First-principles data

Calculations on the reaction [C4H9S]* + HfCp(NMe2)3 → NMe2* + [C4H9S]Hf(C5H5)(NMe2)2 (HfCp(NMe2)3 = (cyclopentadienyl)tris(dimethylamido)hafnium) at a full inhibitor layer of butanethiol (bound by BuSH → C4H9S* + ½ H2; 6.1 per nm²) on bare (111) face of copper (in-plane cell area 1.48 nm², pressure of the gas 10 Pa) with transition-state theory on rev-vdW-DF2//r²SCAN+rVV10 (remark: not checked against measurements; a structure isn't fully relaxed; a surface atom is drawn up, over an unknown barrier; an inhibitor lifts off the surface, over an unknown barrier; from a constrained structure, not a true saddle; the final products' energy is unknown; with estimated vibrations) yield a log10 of the net rate per site in s⁻¹, ignoring competing reactions (150 °C) of -35.0, a log10 of the net rate per site in s⁻¹, ignoring competing reactions (250 °C) of -28.8 and a log10 of the net rate per site in s⁻¹, ignoring competing reactions (350 °C) of -24.6. With transition-state theory on HSE06-D3(BJ)//r²SCAN+rVV10, we obtain for the reaction O-[C4H12NSi]* + MoO2Br2 → O-MoOBr2(O[C4H12NSi])* at a full inhibitor layer of bis(dimethylamino)dimethylsilane (bound by SiMe2(NMe2)2 + H* → SiC4H12N* + C2H7N; 1.8 per nm²) on amorphous Al2O3 surface with an OH density of 7.2 nm⁻² (in-plane cell area 1.11 nm², pressure of the gas 10 Pa) (remark: not checked against measurements; from a constrained structure, not a true saddle; one patch of a glass that a learned potential made; the product can fall back, so it assumes a further step that takes 1 s; the slab has a lower form; with estimated vibrations) a log10 of the net rate per site in s⁻¹, ignoring competing reactions (250 °C) of -12.8, a log10 of the net rate per site in s⁻¹, ignoring competing reactions (400 °C) of -9.5 and a log10 of the net rate per site in s⁻¹, ignoring competing reactions (550 °C) of -8.2. With transition-state theory on ωB97M-V//r²SCAN+rVV10, we obtain for the reaction Ru(tmm)(CO)3 → Ru(tmm)(CO)2* + CO (Ru(tmm)(CO)3 = tricarbonyl(trimethylenemethane)ruthenium) at a full inhibitor layer of acetic acid (bound by AcOH + NH2* → C2H3O2* + NH3; 4.3 per nm²), less one molecule per cell, on amorphous Si3N4 with 4.3 NH2 and 4.3 NH per nm² (1.16 nm² cell, gas at 10 Pa) (remark: not checked against measurements; its edge-sharing tetrahedra may be unusually reactive; one patch of a glass that a learned potential made; the slab has a lower form; with estimated vibrations) a log10 of the net rate per site in s⁻¹, ignoring competing reactions (150 °C) of -10.8, a log10 of the net rate per site in s⁻¹, ignoring competing reactions (250 °C) of -8.8 and a log10 of the net rate per site in s⁻¹, ignoring competing reactions (350 °C) of -7.4. With transition-state theory on r²SCAN+rVV10, we obtain for the reaction Ta(NMe2)5 → C10H29N5Ta* + H* (by C-H scission; Ta(NMe2)5 = pentakis(dimethylamido)tantalum) at a full inhibitor layer of aniline (bound by aniline → C6H6N* + ½ H2; 1.9 per nm²), less one molecule per cell, on bare (0001) face of ruthenium (in-plane cell area 1.57 nm², pressure of the gas 10 Pa) (remark: not checked against measurements; assumes that the H is carried off; with estimated vibrations) a log10 of the net rate per site in s⁻¹, ignoring competing reactions (150 °C) of 4.1, a log10 of the net rate per site in s⁻¹, ignoring competing reactions (250 °C) of 3.7 and a log10 of the net rate per site in s⁻¹, ignoring competing reactions (350 °C) of 2.3.